Crystal & Space group & Case & Theory & Lattice constant a [Å] & Mean distance from the doped site to its 12 nearest neighbours [Å] & Change in volume per atom [%] \\
\hline
PdZn$_7$ & No. 225 & $\mathrm{Li_{Pd}}$ defect, 1/4 substitution & r2SCAN meta-GGA & 7.647 & 2.700 & 0.403 \\